Pb2AlBiO6 (space group Fm-3m) by r2SCAN -> m<sub>e</sub>* 0.24 mₑ
Tl2SnF2Br3Cl (space group Cm) by r²SCAN+rVV10 -> m<sub>e</sub>* 0.66 mₑ
CaBiSbO<sub>4</sub> (space group C2/m) by PBEsol -> m<sub>e</sub>* 0.62 mₑ
Al2NP (space group P1) by LMBJ -> m<sub>e</sub>* 0.47 mₑ
Cs<sub>2</sub>PbCl<sub>2</sub>At<sub>2</sub> (space group I4/mmm) by r2SCAN -> m<sub>e</sub>* 0.34 mₑ
NiO2 (space group R-3m), sheet, 2 layers by LAK -> m<sub>e</sub>* 0.86 mₑ
KNa<sub>2</sub>Au<sub>3</sub>As<sub>2</sub> (space group R-3m) by HSE06 (remark: doubtful) -> m<sub>e</sub>* 0.19 mₑ
lanthanum lutetium oxide (LaLuO<sub>3</sub>) (space group P6<sub>3</sub>/mmc) by WC -> m<sub>e</sub>* 0.43 mₑ
Hf<sub>3</sub>TiS<sub>5</sub>Se<sub>3</sub> (space group Cm), freestanding sheet, 2 layers by LDA -> m<sub>e</sub>* 0.48 mₑ
Sb6SeTe8 (space group C2/m), sheet, 1 layer by rVV10 -> m<sub>e</sub>* 0.10 mₑ
MgCd<sub>3</sub>ZnS<sub>3</sub>Se<sub>2</sub> (space group Cm) by LDA -> m<sub>e</sub>* 0.11 mₑ
MgHgZnTe<sub>3</sub> (space group Cm) by r2SCAN -> m<sub>e</sub>* 0.11 mₑ
BaSrZn<sub>2</sub>O<sub>4</sub> (space group Amm2) by MS1 -> m<sub>e</sub>* 0.33 mₑ
PbCd3Se4 (space group Cm) by PBEsol -> m<sub>e</sub>* 0.28 mₑ
Mg<sub>3</sub>Sc<sub>2</sub>SiO<sub>8</sub> (space group Cm) by r2SCAN -> m<sub>e</sub>* 0.52 mₑ
Al5InAs6 (space group P31m) by LDA -> m<sub>e</sub>* 0.11 mₑ
RaGa<sub>2</sub>Br<sub>6</sub> (space group R3), freestanding sheet, 2 layers by r²SCAN+D3(BJ) -> m<sub>e</sub>* 1.04 mₑ
ordered AlAs<sub>0.25</sub>Sb<sub>0.75</sub> (space group P3m1) by LAK -> m<sub>e</sub>* 0.17 mₑ
SrCaAg2As2 (space group P-3m1) by HISS -> m<sub>e</sub>* 0.06 mₑ
copper aluminum telluride (CuAlTe<sub>2</sub>) (space group Pm) by r²SCAN+D3(BJ) -> m<sub>e</sub>* 0.50 mₑ
Cs2AuBr7 (space group I4/mmm) by PBEsol -> m<sub>e</sub>* 0.28 mₑ
PbSbO<sub>2</sub>I (space group P2<sub>1</sub>/m) by PBEsol+D3(BJ) (remark: doubtful) -> m<sub>e</sub>* 0.62 mₑ
Rb2InBiI6 (space group R3) by r2SCAN -> m<sub>e</sub>* 0.26 mₑ
Ba2SnSiS6 (space group C2) by WC -> m<sub>e</sub>* 0.60 mₑ